DFT results

BiTi3 (Pm-3n, No. 223)
functional: SCAN
average DOS within approximately ±0.4 eV of the Fermi level: 1.423 states/eV per atom

CrFe3Nb2 (R-3m, No. 166)
functional: vdW-DF-C09
average DOS within approximately ±0.4 eV of the Fermi level: 1.330 states/eV per atom

Au2Nb3 (I4/mmm, No. 139), substitutional Ru on the Nb site (next to 2 Au and 12 Nb), sublattice concentration 1/15
functional: HSE06
average DOS within approximately ±0.4 eV of the Fermi level: 0.475 states/eV per atom

Bi2RuSc6 (P-62m, No. 189)
functional: optB88-vdW
average DOS within approximately ±0.4 eV of the Fermi level: 1.048 states/eV per atom

Ir3Ti4 (R-3, No. 148)
functional: PBEsol
average DOS within approximately ±0.4 eV of the Fermi level: 0.997 states/eV per atom

Zr2Co2Ga (C2/m)
functional: PBEsol
remark: doubtful: it relaxed to a cell whose proportions differ from the given one's by over 8%
average DOS within approximately ±0.4 eV of the Fermi level: 0.963 states/eV per atom

MnNb3S6 (P6_322, No. 182), substitutional Cu on the Mn site, sublattice concentration 1/4
functional: r2SCAN+rVV10
average DOS within approximately ±0.4 eV of the Fermi level: 0.402 states/eV per atom
spin polarization ratio near the Fermi energy: 30.94 %
total spin moment ms of the cell: 12.3 Bohr magnetons
maximum spin magnetic moment on a single atom: 4.244 Bohr magnetons

HfSiW (Pnma, No. 62), neutral missing Si atom, 24-atom simulation cell
functional: PBEsol
average DOS within approximately ±0.4 eV of the Fermi level: 0.447 states/eV per atom

As5HfLa4 (I4, No. 79)
functional: vdW-DF-C09
average DOS within approximately ±0.4 eV of the Fermi level: 0.261 states/eV per atom

Ag4GaSn3Sr2 (C222, No. 21)
functional: HSE06
average DOS within approximately ±0.4 eV of the Fermi level: 0.396 states/eV per atom

D03 AlCu3, substitutional Cd on the Al site, Cd doping level: 25%
functional: vdW-DF-C09
remark: doubtful: the k-mesh, or the interpolation on it, may be too coarse
average DOS within approximately ±0.4 eV of the Fermi level: 0.292 states/eV per atom

Hf2TiSe3Te3 (P3m1), Sb substituting for Te (site 1 of 3), 1 in 12
functional: r2SCAN+D3(BJ)
average DOS within approximately ±0.4 eV of the Fermi level: 0.246 states/eV per atom

Al6Ir3Rh (P3m1, No. 156), neutral missing Ir atom (site 2 of 3), 30-atom simulation cell
functional: vdW-DF2
average DOS within approximately ±0.4 eV of the Fermi level: 0.468 states/eV per atom

AuBa2Sr6 (Fm-3m, No. 225), neutral interstitial Ba, 36-atom simulation cell
functional: r2SCAN+D4
average DOS within approximately ±0.4 eV of the Fermi level: 1.137 states/eV per atom

Zr3Ti4As4 (Immm)
functional: HSE06
average DOS within approximately ±0.4 eV of the Fermi level: 0.431 states/eV per atom

CoFeMn2 (Pmm2, No. 25), substitutional Cu on the Fe site, sublattice concentration 1/8
functional: r2SCAN
average DOS within approximately ±0.4 eV of the Fermi level: 1.135 states/eV per atom